DFT results

MoSnTe₄ (Cm) / r2SCAN+rVV10 / electronic density of states near the Fermi level (within about 0.2 eV): 0.521 states/eV per atom